DFT results

Calculations on Au8Pt7Ba3 in P-62m, No. 189 with DFT-r2SCAN yield a magnetic moment per atom of 0.0 μ_B/atom.